Calculated properties

| compound | space group | case | method | atomic volume [Å³ per atom] |
|---|---|---|---|---|
| PdAu2Sn intermetallic | Fm-3m | - | PET-OMat-S (machine-learned potential) | 18.7 |
| strontium barium niobium oxide SrBaNb2O6 | P4/mmm | - | DFT-LDA | 13.0 |
| WMoSe2Te2 | P-6m2 | under uniaxial strain of -1% in the [11-20] direction | rev-vdW-DF2 | 22.7 |
| cobalt zinc oxide Co5ZnO8 | F-43m | - | PBE+U | 9.6 |